According to PBEsol ΔSCF on HSE06 geometries, a Hf atom (bonded to 6 O at 2.06 to 2.23 Å; 1.9 Å from the defect's centre; 1.5 Å into the monoclinic HfO2 from the interface) at an O vacancy (charge +1; spin moment 1 μB; 0.7 Å into the monoclinic HfO2 from the interface) in a stack of monoclinic HfO2(001) slab supported on non-crystalline SiO2 (remark: atoms' shifts narrowly missed their lab check; one small model of the interface; the frozen core made Hf's shifts 21% too large in test molecules) has a Hf 4f ΔBE, initial-state part (ref. mean line inside defect-free m-HfO2) of 0.58 eV and a Hf 4f ΔBE, final-state part (ref. mean line inside defect-free m-HfO2) of -0.24 eV.